Calculated properties

HSE06-D3(BJ)//r²SCAN+rVV10 gives the reaction Ge-H* + WF6 → Ge-F* + WHF5 (ligand's swap with surface hydrogen) on H-terminated Ge(100)-(2×1) with one H per dimer atom (1.28 nm² cell) (remark: not checked against measurements) an adsorption energy of the reactant before it reacts (negative values mean binding) of -0.41 eV, an energy of the separated products relative to the separated reactants of 1.15 eV, a reaction energy to the adsorbed product state, referenced to the separated reactants, before desorption of 0.31 eV and an energy cost of desorbing the gaseous product from the surface of 0.85 eV.